First-principles data

Crystal & Case & Theory & Remark & Result \\
\hline
α-cristobalite SiO2(101) at a hydroxyl coverage of 4.9 nm⁻² (one OH per silanol Si) & reaction O-GaCl2* + H2O → O-GaCl(OH)* + HCl (co-reactant's ligand exchange; following O-H* + GaCl3 → O-GaCl2* + HCl; the grafted Ga is bonded to one O and one OH of the surface), 1.63 nm² cell & rev-vdW-DF2//r2SCAN+rVV10 & r2SCAN+rVV10 missed its lab check on barriers; a higher saddle may lie on the way & energy barrier relative to the adsorbed reactants 1.33 eV; transition state energy E_TS referenced to the non-interacting reactants 0.43 eV; transition-state energy relative to the adsorbed products 0.18 eV; overall kinetic barrier (largest E_later − E_earlier over all pairs of states, counting desorption) 1.33 eV \\
Ge(001) 2×1 surface without co-adsorbates & reaction CH3* + H* → CH4(g) (recombinative desorption) at neighbouring atoms of two dimers in one row (Ge-CH3 and Ge-H), 2.56 nm² cell & HSE06-D3(BJ)//r2SCAN+rVV10 & r2SCAN+rVV10 missed its lab check on barriers & barrier height 2.76 eV; barrier for the back reaction of the adsorbed products 2.15 eV \\